Pt2NiCuAl6 [P3m1], (11-20) surface plane, 4.1 Å film
functional: HSE06 hybrid DFT
remark: doubtful
mean density of states in a window of roughly ±0.2 eV centred on EF: 0.307 states/eV per atom

SrRhAs [P6_3/mmc], (11-20) surface plane, 4.2 Å film
functional: TM
mean density of states in a window of roughly ±0.2 eV centred on EF: 0.800 states/eV per atom

Sc2InN [Cmcm], (0 0 1) surface plane, 9.0 Å film
functional: HSE06 hybrid DFT
mean density of states in a window of roughly ±0.2 eV centred on EF: 0.373 states/eV per atom

Sr3Au4Al2 [C2/m]
functional: GGA-PBEsol
mean density of states in a window of roughly ±0.2 eV centred on EF: 0.587 states/eV per atom
Hill-averaged shear modulus GH: 18.31 GPa
VRH-averaged elastic modulus E: 49.58 GPa
Poisson's ratio (Hill): 0.354
vL (polycrystal): 3.092 km s⁻¹
vt (polycrystal): 1.471 km s⁻¹

LaCo2 [P6/mmm]
functional: OFR2
mean density of states in a window of roughly ±0.2 eV centred on EF: 0.855 states/eV per atom
average vF: 2.319 10⁵ m/s
degree of spin polarisation around EF: -35.30 %
maximum atom-resolved spin moment: 0.833 μ_B

NiAuSn3 [P2_1/c], (1 1 0) surface plane, 9.2 Å film
functional: r2SCAN+rVV10
mean density of states in a window of roughly ±0.2 eV centred on EF: 0.348 states/eV per atom

YScAuAg, (110) film, about 10 Å thick, with Zn for the outermost Ag
functional: r2SCAN meta-GGA
mean density of states in a window of roughly ±0.2 eV centred on EF: 0.873 states/eV per atom

TaRh2Ga [P4/mmm], (110) surface, 4.1 Å film
functional: HSE03+SOC
mean density of states in a window of roughly ±0.2 eV centred on EF: 0.611 states/eV per atom

SnSi3C [Imm2]
functional: r2SCAN meta-GGA
mean density of states in a window of roughly ±0.2 eV centred on EF: 0.061 states/eV per atom

Ti2MoGe6 [C222], (001) surface, 20.1 Å film
functional: r2SCAN meta-GGA
mean density of states in a window of roughly ±0.2 eV centred on EF: 0.554 states/eV per atom

Zr3Co2Cu3 [P-62m], (10-10) surface, 17.0 Å film
functional: HSE06 hybrid DFT
mean density of states in a window of roughly ±0.2 eV centred on EF: 0.611 states/eV per atom

Sr2Pd2Bi3 [C2/m]
functional: HSE06 hybrid DFT
mean density of states in a window of roughly ±0.2 eV centred on EF: 0.385 states/eV per atom

YFe4Si2 [P4_2/mnm], (1 0 0) surface plane, 10.5 Å film
functional: MS-B86bl
mean density of states in a window of roughly ±0.2 eV centred on EF: 0.556 states/eV per atom
degree of spin polarisation around EF: -11.66 %
maximum atom-resolved spin moment: 2.249 μ_B

TiZnBi, (001) film, about 14 Å thick ({001} on the underlying tetragonal axes), with Sn for the outermost Bi
functional: SOGGA
mean density of states in a window of roughly ±0.2 eV centred on EF: 0.640 states/eV per atom

Y2Ni2Te [P-6m2], (11-20) surface plane, 8.0 Å film
functional: GGA-PBEsol
mean density of states in a window of roughly ±0.2 eV centred on EF: 0.808 states/eV per atom

ScAuAg [P4/nmm], (1 0 0) surface plane, 3.5 Å film
functional: optB88-vdW
mean density of states in a window of roughly ±0.2 eV centred on EF: 0.907 states/eV per atom

In2Au2Sn [P21/m]
functional: BEEF-vdW
mean density of states in a window of roughly ±0.2 eV centred on EF: 0.337 states/eV per atom

NbRhAl2, (110) film, about 8 Å thick (on the ordered crystal's own axes), with Cu for the outermost Al
functional: HSE06 hybrid DFT
mean density of states in a window of roughly ±0.2 eV centred on EF: 0.542 states/eV per atom

Rh8Ni [I4/mmm], (0 0 1) surface plane, 3.8 Å film
functional: HISS
mean density of states in a window of roughly ±0.2 eV centred on EF: 1.104 states/eV per atom

Ta2PtPd4 [C2/m], (100) surface, 8.9 Å film
functional: HSE06 hybrid DFT
mean density of states in a window of roughly ±0.2 eV centred on EF: 0.461 states/eV per atom

Ge3Si2C [I-4m2]
functional: r2SCAN+D3(BJ)
mean density of states in a window of roughly ±0.2 eV centred on EF: 0.023 states/eV per atom

VMo, (001) film, about 12 Å thick ({100} on the underlying cubic axes)
functional: SOGGA
mean density of states in a window of roughly ±0.2 eV centred on EF: 1.274 states/eV per atom

WPd4 [R-3m], (10-11) surface, 9.5 Å film
functional: HSE06 hybrid DFT
mean density of states in a window of roughly ±0.2 eV centred on EF: 0.836 states/eV per atom

Sr4Au2N [I4/mmm]
functional: HSE06 hybrid DFT
mean density of states in a window of roughly ±0.2 eV centred on EF: 0.379 states/eV per atom

SrNi2Sb2 [P4/nmm]
functional: GGA-PBEsol
mean density of states in a window of roughly ±0.2 eV centred on EF: 0.617 states/eV per atom

Ti2Cu3Al [Cmmm]
functional: r2SCAN meta-GGA
mean density of states in a window of roughly ±0.2 eV centred on EF: 0.546 states/eV per atom
degree of spin polarisation around EF: 18.11 %
maximum atom-resolved spin moment: 0.663 μ_B

Hf2TaIr [P4/mmm]
functional: SCAN+rVV10
mean density of states in a window of roughly ±0.2 eV centred on EF: 0.860 states/eV per atom
average vF: 3.880 10⁵ m/s

Ti3VFe4 [P4/mmm], (1 1 0) surface plane, 4.1 Å film
functional: r2SCAN meta-GGA
remark: doubtful
mean density of states in a window of roughly ±0.2 eV centred on EF: 1.034 states/eV per atom
degree of spin polarisation around EF: -42.96 %
maximum atom-resolved spin moment: 2.014 μ_B

MnCu3Al4 [P4/mmm], (1 1 0) surface plane, 10.3 Å film
functional: r2SCAN meta-GGA
remark: doubtful
mean density of states in a window of roughly ±0.2 eV centred on EF: 0.241 states/eV per atom

CaNi4Sn2 [I4/mcm], (101) surface, 10.9 Å film
functional: HSE06 hybrid DFT
mean density of states in a window of roughly ±0.2 eV centred on EF: 0.402 states/eV per atom

LaAuSi [P-6m2], (11-20) surface plane, 8.6 Å film
functional: GGA-PBEsol
mean density of states in a window of roughly ±0.2 eV centred on EF: 0.662 states/eV per atom

Ni2AuInSb [P3m1]
functional: r2SCAN+rVV10
mean density of states in a window of roughly ±0.2 eV centred on EF: 0.380 states/eV per atom